First-principles data

Compound, Symmetry, Case, Functional, Remark, Result
RuAl, #221, "suspended (110)-oriented film, 1.9 nm in thickness,, slab of 9 atomic layers, ordered F adlayer (7.9 atoms/nm²) on the top surface, 300 K, transport along [1-10]", PBEsol on rescaled r²SCAN geometries, not checked against measurements; for the clean film: functionals differ widely on its moments, ballistic conductance ratio G/G_clean (same crystallographic direction) 0.896
m-HfO2, -, "C substituting for O, charge +4, at a 3-fold site of O, C1 symmetry, local vibrational mode: the 3rd highest of 3", HSE06 at r²SCAN's lattice, "its lab check passed, but had no case like this; may lie within the host's longitudinal optical band", wave number within the harmonic approximation 871 cm-1